DFT results

Al3NP2 (space group P3m1) by PBE (remark: without LO-TO splitting) → highest optical phonon frequency at Γ 655 cm-1
Ga7BAs8 (space group Pm) by r²SCAN (remark: without LO-TO splitting) → highest optical phonon frequency at Γ 554 cm-1
Sr3HfRuO7 (space group I4mm) by MACE-MPA-0 (machine-learned potential) (remark: without LO-TO splitting) → highest optical phonon frequency at Γ 649 cm-1
Pt3CoAl4 (space group R3) by PET-OMat-S (machine-learned potential) (remark: without LO-TO splitting) → highest optical phonon frequency at Γ 359 cm-1